Computed values

1. diamond cubic Si, interstitial Mn atom (Mn(i)), net spin moment: 4 μB for charge +1, 3 μB for charge 0: HSE06 (remark: the carrier changes its orbital on the way; from an extrapolated curve; such barriers missed their lab check, and real ones can be far lower) classical e⁻ capture barrier (CCD curve crossing, q_initial = +1) 0.05 eV
2. Ru(0001) (clean) vs. a-SiO2 (4.1 OH nm⁻²), initial uptake of tetrakis(dimethylamido)molybdenum with no inhibitor, precursor supplied at 10 Pa: transition-state theory on rev-vdW-DF2//r²SCAN+rVV10 (no better than guessing on published processes) (remark: this method missed its lab check on sticking probabilities; first steps on ideal surfaces, not a film's selectivity; one patch of a glass that a learned potential made; the slab has a lower form; this approach missed its lab check on selectivity; uptake on Ru(0001) may be too high; uptake on SiO2 may be too high) orders of magnitude by which uptake on Ru(0001) is faster than on SiO2 at 150 °C 0.0, orders of magnitude by which uptake on Ru(0001) is faster than on SiO2 at 250 °C 0.0, orders of magnitude by which uptake on Ru(0001) is faster than on SiO2 at 350 °C 0.0
3. gaseous BMe(NEt2), name: (diethylamido)(methyl)boron: binary-encounter-Bethe (BEB) theory on Hartree-Fock orbitals with an ωB97M-V threshold (remark: not checked against measurements) electron-impact total ionization cross section (TICS) at 8 eV 0.261 Å², electron-impact total ionization cross section (TICS) at 10 eV 0.636 Å², electron-impact total ionization cross section (TICS) at 12 eV 1.13 Å², electron-impact total ionization cross section (TICS) at 15 eV 2.31 Å², electron-impact total ionization cross section (TICS) at 20 eV 6.06 Å², electron-impact total ionization cross section (TICS) at 30 eV 11.8 Å²
4. reaction 3 RhCl(PF3)2(g) + 11/6 Si3H8(g) → Rh3Si4(s) + 6 PF3(g) + 3/2 SiCl2(g) + 22/3 H2(g): CCSD(T) with measured sublimation enthalpies and rev-vdW-DF2's formation energy of the solid reaction enthalpy ΔH at T = 298 K -7.44 eV